In on Si's site near the interface of SiO2 on Si(001), 3.6 Å into the Si from interface 1 by HSE06 (remark: one site in one model; this method missed its lab check) => (0/-1) charge transition level above the Si VBM 0.23 eV